Simulation summary

Within DFT (r2SCAN), Ag$_{4}$CoSc$_{5}$(110) surface (space group P4/mmm, tetragonal) (9.2-Å-thick slab) is found to have an avg. NN distance r$_{NN}$ of 2.780 angstrom, a geometric slab thickness excluding atomic radii of 7.439 angstrom and a shortest interatomic distance d$_{min}$ of 2.545 angstrom.
divanadium trioxide(11$\bar{2}$0) surface (space group R$\bar{3}$, rhombohedral) (7.2-Å-thick slab) was studied in DFT-PBEsol, where its avg. NN distance r$_{NN}$ equals 1.872 angstrom, its geometric slab thickness excluding atomic radii equals 6.625 angstrom and its shortest interatomic distance d$_{min}$ equals 1.695 angstrom.
Within DFT-PBEsol, the (010) surface of Ca2NiC2 (space group P-3m1) (4.4 Å film) is found to have an avg. NN distance r$_{NN}$ of 1.884 angstrom, a geometric slab thickness excluding atomic radii of 2.929 angstrom and a shortest interatomic distance d$_{min}$ of 1.309 angstrom.
Ag$_{4}$Pt$_{5}$(100) surface (space group I4/mmm, tetragonal) (8.5-Å-thick slab) was studied in DFT (r2SCAN), where its avg. NN distance r$_{NN}$ equals 2.727 angstrom, its geometric slab thickness excluding atomic radii equals 7.397 angstrom and its shortest interatomic distance d$_{min}$ equals 2.649 angstrom.
Mn$_{4}$TiZr(10$\bar{1}$0) surface (space group P$\bar{3}$m1, trigonal) (12.4-Å-thick slab) was studied in DFT-PBEsol (remark: doubtful: the cells may be in different spin or electronic states, so their differences needn't come from the stated change), where its avg. NN distance r$_{NN}$ equals 2.417 angstrom and its shortest interatomic distance d$_{min}$ equals 2.133 angstrom.
Within DFT (r2SCAN), NNi$_{6}$Zn$_{2}$(111) surface (space group Fm$\bar{3}$m, cubic) (4.2-Å-thick slab) is found to have an avg. NN distance r$_{NN}$ of 2.007 angstrom, a geometric slab thickness excluding atomic radii of 2.467 angstrom and a shortest interatomic distance d$_{min}$ of 1.846 angstrom.
Within DFT (r2SCAN), Al$_{3}$Au$_{2}$Hf$_{3}$Rh(10$\bar{1}$0) surface (space group P$\bar{6}$2m, hexagonal) (5.8-Å-thick slab) is found to have an avg. NN distance r$_{NN}$ of 2.562 angstrom, a geometric slab thickness excluding atomic radii of 4.348 angstrom and a shortest interatomic distance d$_{min}$ of 2.514 angstrom.
Within DFT-PBEsol, L12 Fe$_{3}$Ni(111) surface (4.0-Å-thick slab) is found to have an avg. NN distance r$_{NN}$ of 2.469 angstrom, a geometric slab thickness excluding atomic radii of 2.132 angstrom and a shortest interatomic distance d$_{min}$ of 2.468 angstrom.
The (110) surface of ScRuNiZn (space group F-43m) (6.4 Å film) was studied in DFT (r2SCAN), where its avg. NN distance r$_{NN}$ equals 2.540 angstrom, its geometric slab thickness excluding atomic radii equals 4.543 angstrom and its shortest interatomic distance d$_{min}$ equals 2.437 angstrom.
CoO$_{6}$PbRu(11$\bar{2}$0) surface (space group P312, trigonal) (5.0-Å-thick slab) was studied in DFT (r2SCAN), where its avg. NN distance r$_{NN}$ equals 1.843 angstrom, its geometric slab thickness excluding atomic radii equals 6.408 angstrom and its shortest interatomic distance d$_{min}$ equals 1.647 angstrom.
Within DFT (r2SCAN), the (100) surface of InAl5As6 (space group C2) (12.2 Å film) is found to have an avg. NN distance r$_{NN}$ of 2.453 angstrom, a geometric slab thickness excluding atomic radii of 10.90 angstrom and a shortest interatomic distance d$_{min}$ of 2.420 angstrom.
Within DFT (r2SCAN), BiIn$_{2}$P(110) surface (space group I$\bar{4}$2d, tetragonal) (4.5-Å-thick slab) is found to have an avg. NN distance r$_{NN}$ of 2.601 angstrom, a geometric slab thickness excluding atomic radii of 3.403 angstrom and a shortest interatomic distance d$_{min}$ of 2.501 angstrom.